DFT results

MnNa2O6Te in R3, vanadium at the Mn position, 1 out of 4
functional: GGA-PBEsol
ΔE_sub: -1.88 eV

CaY2Se4 in P2/m, I substituting for Se (5-fold site), 1 in 16
functional: vdW-DF-cx
remark: doubtful: it includes the strain energy of another functional's geometry
ΔE_sub: 0.67 eV